DFT results

With DFT (PBEsol), we obtain for neutral O at an interstitial site in NbTa2C3 (space group I4/mmm) (30-atom host supercell) a density of states within about 0.4 eV of the Fermi level of 0.304 states/eV per atom.

With revPBE, we obtain for CoTa2 (space group I4/mcm) a density of states within about 0.4 eV of the Fermi level of 0.953 states/eV per atom.

Calculations on a neutral Se vacancy in NbWS3Se (space group P3m1) (24-atom cell) with r2SCAN meta-GGA yield a density of states within about 0.4 eV of the Fermi level of 0.247 states/eV per atom.

With LAK, we obtain for Sn6AgCuAu4 (space group P3m1) a density of states within about 0.4 eV of the Fermi level of 0.324 states/eV per atom.